We ran r2SCAN on NbMoCu6 [P-6m2, No. 187] (at 8 GPa) and found that its mean atomic volume is 12.5 Å^3/atom.